Calculated properties

## Sc4Fe7Ge6 (Im-3m, cubic)
r2SCAN results
real part of the dielectric function at 633 nm: -0.79
imaginary relative permittivity (2nk) at 633 nm: 19

## RbPuIrO6 (C2/m)
r2SCAN+U results
number of electrons in occupied 5d states per Ir atom: 6.1
DOS-weighted average of E − EF over occupied Ir 5d states: -4.90 eV
number of electrons in occupied 2p states per O atom: 4.7
DOS-weighted average of E − EF over occupied O 2p states: -3.43 eV

## ScNi4Rh (F-43m, cubic)
r2SCAN results
mean net atomic charge of Sc from Bader analysis: 1.63 e
mean net atomic charge of Ni from Bader analysis: -0.27 e
mean net atomic charge of Rh from Bader analysis: -0.57 e

## BaCaMgSbP (Cmc21, orthorhombic)
r2SCAN+rVV10 shifted to the HSE06 gap results
refractive index n along [100] at λ = 589 nm: 3.14
index of refraction for b-polarized light (589 nm): 3.62
refractive index along the c axis at 589 nm: 3.57

## MgSO3·6H2O (R3, rhombohedral)
r2SCAN+rVV10 results
avg. Bader vol. (Mg): 4.7 Å³
avg. Bader vol. (H): 1.7 Å³
avg. Bader vol. (S): 15.2 Å³
avg. Bader vol. (O): 17.5 Å³

## Ta4Pd3Se16 (C2/m, monoclinic)
r2SCAN+rVV10 results
heat of formation: -0.65 eV atom⁻¹

## Ba6Rh2PdAu (R3, rhombohedral)
r2SCAN results
shortest Ba–Rh bond length: 3.01 Å
shortest Ba–Pd bond length: 3.18 Å
shortest Ba–Au bond length: 3.28 Å

## HfPd2Zn3 (P4mm, tetragonal)
r2SCAN results
reflectivity at 450 nm: 42 %
reflectivity at 550 nm: 55 %
reflectivity at 633 nm: 58 %
reflectivity at 650 nm: 61 %

## MgAuGa3 (P21/m, monoclinic)
r2SCAN results
width of the hyperbolic frequency range: 0.00 eV
average interband dielectric loss factor ε″ over the 800–2500 nm band: 66

## Sm2Mn3Cu9P7 (P-6, hexagonal)
r2SCAN results
imaginary dielectric function ε2 (interband only) at 3 eV: 15
imaginary dielectric function ε2 (interband only) at 5 eV: 8.4

## YPd5Si (P4/mmm, tetragonal)
r2SCAN results
Y 4d PDOS at EF (states/eV/Y atom): 0.15
Pd 4d PDOS at EF (states/eV/Pd atom): 0.049
Si 3p PDOS at EF (states/eV/Si atom): 0.13

## La3PTe2 (C2/c, monoclinic)
r2SCAN+rVV10 results
worst-axis resistivity scaling figure of merit ρ0 × λ: 31.9 ×10⁻¹⁶ Ω m²

## Sr2Pd3Al4Ge (P-4m2, tetragonal)
r2SCAN results
avg. Bader vol. (Sr): 18.4 Å³
avg. Bader vol. (Pd): 31.2 Å³
avg. Bader vol. (Al): 11.2 Å³
avg. Bader vol. (Ge): 27.5 Å³

## NbPd2Cu (I4/mmm, tetragonal)
r2SCAN results
m(Nb): 0.10 Bohr magnetons

## CaY2Te4 (Cmcm, orthorhombic)
r2SCAN+rVV10 shifted to the HSE06 gap results
calculated absorption onset relative to the band gap: 0.78 eV
direct absorption edge (α = 10 μm⁻¹): 2.46 eV
optical absorption coefficient for vertical transitions at a wavelength of 589 nm: 3.0 per μm
photovoltaic efficiency limit of a 0.5 μm film from direct optical transitions: 13.4 %

## LaMgFe2O6 (P1, triclinic)
r2SCAN+U results
energy above the ground-state hull: 110 meV/atom
ρ: 5.56 g/cm^3